DFT results

| Compound | Theory | Specific interface energy γi [J/m2] |
|---|---|---|
| La3In on diamond(001) | DFT-r2SCAN | 2.08 |